Computed values

compound  symmetry  system  theory  remark  Fermi contact term for ⁶⁹Ga [MHz]  ⁶⁹Ga anisotropic hyperfine parameter b (A∥ = a + 2b) [MHz]
wurtzite GaN  P6$_{3}$mc  Fe$_{Ga}$ defect, charge 0, spin 5/2, about C3v symmetry, nucleus: Ga with 4 N at 1.95 to 1.96 Å, 5.18 Å from the atom with the most spin  DD-PBE0 on HSE06 geometries  the isotropic part lacks core polarization  -0.73  0.11